First-principles data

Mg7S2Se3Te2 [R3m], ε_biax = +2% in the (0001) plane by MACE-MPA-0 (machine-learned potential) → ΔE vs. the undeformed cell 5.689 meV atom⁻¹, average in-plane stress (tensile positive) 1.603 GPa
ZnSrO2 [Cmcm] by PBEsol → electron effective mass 0.31 m_0
ZnSiAs2 [R3m], +1% biaxial strain in the (11-20) plane by r2SCAN → cell volume per atom 22.0 Å3/atom
SnHgCu2Te3Se [Cm] by MACE-MPA-0 (machine-learned potential) → transverse elastic wave velocity in the polycrystal 1.572 km/s, Debye temperature (elastic) 169.3 K